{"compound": "hexagonal CdHOBr", "space_group": "P6₃mc", "system": "+3% biaxial strain parallel to (0001)", "method": "DFT (PBEsol)", "calculated bandgap [eV]": 1.6}
{"compound": "orthorhombic In₃AlAs₂Sb₂", "space_group": "Pmm2", "system": "uniaxial strain ε = +2% along [010]", "method": "r2SCAN meta-GGA", "calculated bandgap [eV]": 0.2}
{"compound": "cubic Ba₂CaSeO₆", "space_group": "Fm3̄m", "method": "HSE06 hybrid DFT", "calculated bandgap [eV]": 4.5}
{"compound": "CoAg2Cu", "space_group": "P4/mmm", "method": "HSE06 hybrid DFT", "calculated bandgap [eV]": 0.0}
{"compound": "SrAu", "space_group": "R-3m", "method": "HISS+SOC", "calculated bandgap [eV]": 0.0}
{"compound": "tetragonal HgSnAs₂", "space_group": "I4̄2d", "method": "DFT (PBEsol)", "calculated bandgap [eV]": 0.0}
{"compound": "rhombohedral MgCdSi₂S₆", "space_group": "R3", "method": "DSH", "calculated bandgap [eV]": 2.6}
{"compound": "rhombohedral GeAs₂S₄", "space_group": "R3̄m", "method": "rVV10", "calculated bandgap [eV]": 0.8}
{"compound": "orthorhombic BaScLiSSe₂", "space_group": "Cmcm", "system": "+2% biaxial strain parallel to (100), zero out-of-plane strain", "method": "evGW0@r2SCAN", "calculated bandgap [eV]": 3.0}
{"compound": "cubic MgS₂", "space_group": "Pa3̄", "system": "+1% biaxial strain parallel to (001)", "method": "evGW@r2SCAN", "remark": "doubtful: the step to a band edge, which was taken from another method's bands, may not hold here", "calculated bandgap [eV]": 4.6}
{"compound": "delafossite CuInO2", "space_group": "R-3m", "system": "+2.4% shear strain between [11-20] and [1-100]", "method": "DFT (PBEsol)", "calculated bandgap [eV]": 0.4}
{"compound": "orthorhombic KNaCa₂Cl₂Br₄", "space_group": "Amm2", "method": "DFT-LDA", "calculated bandgap [eV]": 4.4}
{"compound": "orthorhombic Hf₃SnO₈", "space_group": "Immm", "method": "optB88-vdW", "calculated bandgap [eV]": 2.5}
{"compound": "BaAg2GeSSe3", "space_group": "P1", "system": "+1% uniaxial strain along [100]", "method": "r2SCAN+D3(BJ)", "calculated bandgap [eV]": 0.7}
{"compound": "CrRu2", "space_group": "Cmmm", "system": "on the lattice of CrAu2", "method": "DFT (PBEsol)", "calculated bandgap [eV]": 0.0}
{"compound": "hexagonal TaSi", "space_group": "P6̄m2", "method": "r2SCAN meta-GGA", "calculated bandgap [eV]": 0.0}